When AgTaZr (P4/nmm, tetragonal) is calculated with EAM (force field) (remark: without LO-TO splitting), the highest zone-center phonon frequency is 175 cm⁻¹.
When the point defect Zn_{Ca}× (next to 6 Cu and 6 P) in Zn₂Cu₂Ca₃P₄ (P-3m1, trigonal) (vs. pure elements, 33 atoms/cell) is calculated with HSE06 (remark: doubtful: it includes the strain energy of another functional's geometry), the formation energy is 3.31 eV.
We ran LDA on the (100) surface of Zn2In3 (P4/mbm) (7.2 Å film) (remark: doubtful) and found that its work function is 4.25 eV.
We ran r2SCAN+SOC on the (010) face of Ag₂H₂F₅ (Immm, orthorhombic) (7.2 Å thick) and found that its density of states within about 0.2 eV of the Fermi level is 0.567 states/eV per atom.